DFT results

- Ca2Pt3Al9 (space group No. 63): DFT-r2SCAN minimum over directions of the r2SCAN phonon-limited resistivity ρ at 300 K 14.70 μΩ-cm
- Sc6TeSe2 (space group No. 14): DFT-r2SCAN minimum over directions of the r2SCAN phonon-limited resistivity ρ at 300 K 154.58 μΩ-cm
- Y4ThAs5 (space group No. 71): DFT-r2SCAN minimum over directions of the r2SCAN phonon-limited resistivity ρ at 300 K 20.82 μΩ-cm
- La5Ni2Al3 (space group Cmcm): DFT-r2SCAN minimum over directions of the r2SCAN phonon-limited resistivity ρ at 300 K 183.09 μΩ-cm
- C14 Laves phase Mg2Cu3Si: DFT-r2SCAN minimum over directions of the r2SCAN phonon-limited resistivity ρ at 300 K 4.42 μΩ-cm, resistivity ratio of the least conductive to the most conductive direction at the r2SCAN level 2.30, phonon-limited resistivity at 77 K from the Ziman formula (r2SCAN) 0.77 μΩ-cm, temperature coefficient of the phonon-limited resistivity at 300 K in r2SCAN 0.390 % per K, Drude relaxation time at 300 K (r2SCAN) 23.5 fs, r2SCAN plasma frequency 5.42 eV
- HfZrN2 (space group No. 123): DFT-r2SCAN minimum over directions of the r2SCAN phonon-limited resistivity ρ at 300 K 14.71 μΩ-cm
- SrCu3As2 (space group No. 12): DFT-r2SCAN minimum over directions of the r2SCAN phonon-limited resistivity ρ at 300 K 25.77 μΩ-cm
- CsAu2In2 (space group No. 12): DFT-r2SCAN minimum over directions of the r2SCAN phonon-limited resistivity ρ at 300 K 28.03 μΩ-cm
- ScCuGa5 (space group No. 123): DFT-r2SCAN minimum over directions of the r2SCAN phonon-limited resistivity ρ at 300 K 15.76 μΩ-cm
- Zr6N5 (space group C2/m): DFT-r2SCAN minimum over directions of the r2SCAN phonon-limited resistivity ρ at 300 K 38.21 μΩ-cm
- Hf6C5 (space group C2/m): DFT-r2SCAN minimum over directions of the r2SCAN phonon-limited resistivity ρ at 300 K 14.78 μΩ-cm
- Zr5Pb3Si (space group No. 193): DFT-r2SCAN minimum over directions of the r2SCAN phonon-limited resistivity ρ at 300 K 37.42 μΩ-cm
- Hf6ON2 (space group P-31m): DFT-r2SCAN minimum over directions of the r2SCAN phonon-limited resistivity ρ at 300 K 108.16 μΩ-cm
- Cu2Te2Se (space group No. 2): DFT-r2SCAN minimum over directions of the r2SCAN phonon-limited resistivity ρ at 300 K 71.79 μΩ-cm
- CaZrSb (space group No. 129): DFT-r2SCAN minimum over directions of the r2SCAN phonon-limited resistivity ρ at 300 K 18.65 μΩ-cm
- Mg3Pt12Sb (space group No. 123): DFT-r2SCAN minimum over directions of the r2SCAN phonon-limited resistivity ρ at 300 K 27.03 μΩ-cm